Calculations on Cs3SrBiZrTe3 (space group P-1) with r²SCAN yield a shear modulus μ of 5 GPa and a modulus of elasticity in tension of 13 GPa.
With r²SCAN+U, we obtain for columbite CuNb2O6 a thermal-conductivity-weighted median phonon mean free path Λ50 at 300 K (Boltzmann transport, r2SCAN with Hubbard U) of 19.3 nm and a relative weight of four-phonon processes in the scattering of heat-conducting phonons at 300 K (r2SCAN+U Boltzmann transport) of 7.2 %.
Calculations on famatinite Cu3SbS4 (space group I-42m) with r²SCAN (remark: only rough, in a semimetal) yield a median-to-maximum ratio of the plasma frequencies along the three principal axes of 1.
With r²SCAN, we obtain for Dy2GeSe (space group C2/c) (remark: 4f moments left out) a magnetic moment of 0.00 μ_B/atom.
With phonons alone in r²SCAN, at 300 K, we obtain for YSc2Al9 (space group P4/mmm) (spin-orbit: if heavy) a phonon contribution to the electrical resistivity at 300 K of 7.46 μΩ·cm and a r2SCAN electron mean free path at 300 K, including any spin-orbit correction of 19.8 nm.
Calculations on TlIn3S3 (space group Pnnm) (temperature: 300, mass of: Tl, mass: 114.8) with Boltzmann equation in r²SCAN+rVV10, with Tl's mass set to 114.8 yield a relative coherence contribution to the lattice thermal conductivity at 300 K (BTE, r2SCAN, one element's mass changed) of 10.00 %, a r2SCAN BTE 4ph share of heat-carrying phonon scattering at T = 300 K with mass substitution on one element of 11.0 %, a κ-weighted median phonon MFP at 300 K with mass substitution on one element (Boltzmann transport, r2SCAN meta-GGA) of 34.6 nm, a BTE-calculated LTC along the a axis at 300 K using r2SCAN with one element assigned a different mass of 0.79 W/mK, a b-axis lattice thermal conductivity at 300 K (BTE, r2SCAN) with the atomic mass of one element changed of 1.19 W/mK and a phonon thermal conductivity in the c direction at 300 K from the BTE with r2SCAN force constants and one element assigned a different mass of 2.27 W/mK.
Calculations on RuO2 (space group I4/m) with r²SCAN+rVV10 yield a magnetic moment of 0.00 μ_B/atom.
Calculations on the (11-21) surface of ZrTi2 (space group P6/mmm) with r²SCAN yield a surface energy of 1.99 J m⁻².
With HSE06, we obtain for HgAl2Sb2Te (space group Imm2) a calculated band gap of 1.47 eV.
Calculations on MgHfTeO6 (space group P42nm) with r²SCAN with the gap of HSE06, with independent particles yield a highest principal refractive index n_max (λ → ∞) of 1.96 and an E0 (Wemple-DiDomenico model) of 10.4 eV.
With r²SCAN, we obtain for Au2InSb (space group Pm) a magnetic moment of 0.00 μ_B/atom.
Calculations on GaO (space group Pbca) with DD-r²SCANH with spin-orbit coupling yield a calculated band gap of 4.08 eV.
Calculations on Mn4FeGe3N8 (space group P-4) with r²SCAN yield a max. atomic moment of 3.73 μ_B, a Js of 0.25 T and a magnitude of the spin polarization at the Fermi level of 100 %.
Calculations on CoGa2 (space group P4/mmm) with r²SCAN yield a bulk elastic modulus of 133 GPa.
With r²SCAN, we obtain for MnFe3 (space group Fm-3m) a shear modulus μ of 33 GPa and a modulus of elasticity in tension of 92 GPa.
Calculations on ZnSbAs (space group P41212) (temperature: 600, bands: hse06, carriers: electrons, doping: 19) with strained cells' stresses (r²SCAN) yield a P-wave modulus (AMSET input) of 91 GPa.
With r²SCAN, we obtain for Se6S2 (space group P21/c) a magnetic moment of 0.00 μ_B/atom.
With r²SCAN, for the best-conducting or the mean polarisation, we obtain for BaAcH4 (space group P4/mmm) (wavelength: 633, thickness: 10) an Epl of the lowest plasmon mode (best-conducting or average polarization) of 1.56 eV.
Calculations on Ag2BeSiO4 (space group Pc) with r²SCAN yield a bulk elastic modulus of 138 GPa.
With r²SCAN with the gap of G₀W₀@r²SCAN, with independent particles, we obtain for BaSrMgMoO6 (space group F-43m) (gap: G0W0, wavelength: 248, period: 100, width: 30, height: 150) a n_film(248 nm) of 2.89 and a film extinction coefficient at 248 nm of 1.13.
Calculations on FeCo2Be (space group Fm-3m) with r²SCAN yield a shear modulus μ of 90 GPa and a modulus of elasticity in tension of 235 GPa.
With r²SCAN, we obtain for double perovskite Ba2MgWO6 (space group Fm-3m) a shear modulus μ of 82 GPa and a modulus of elasticity in tension of 205 GPa.
Calculations on KBa3VSb4 (space group P-43n) with r²SCAN yield a magnetic moment of 0.00 μ_B/atom.
With r²SCAN, we obtain for CaTa3O6 (space group Immm) a volumetric mass density of 9.37 g/cm^3, a decomposition energy (negative if stable) of 17 meV atom⁻¹, an E_coh per atom of 7.24 eV atom⁻¹ and a Fermi-level density of states of 0.26 per eV per atom.
Calculations on GdB3O6 (space group P-1) with HSE06 (remark: the magnetic order is undecided) yield a magnetic moment of 0.00 μ_B/atom.
With r²SCAN, we obtain for a (11-2) slab of LiGe (space group P2/m) a work function of 3.75 eV.
Calculations on LaSmGd2Cu2TiO10 (space group P21) with r²SCAN+U yield a ΔEf of -3.05 eV atom⁻¹.
With r²SCAN+rVV10, we obtain for KNaAl2Te4 (space group P4/mcc) a volumetric mass density of 4.32 g/cm^3, a decomposition energy (negative if stable) of 1 meV atom⁻¹ and an E_coh per atom of 3.33 eV atom⁻¹.
With PBEsol, we obtain for TiV11Ga3Si (space group Cm) a ΔEf of -0.29 eV atom⁻¹.
With r²SCAN, we obtain for PtAu2O6 (space group Pnnm) a ΔEf of -0.10 eV atom⁻¹.
Calculations on HgGa2Si2Se2 (space group R-3m) with r²SCAN+rVV10 yield a magnetic moment of 0.00 μ_B/atom.
With r²SCAN, for one domain at 0 K, we obtain for NaNbO3 (space group Pc) an abs(d33) of 66.4 pC/N.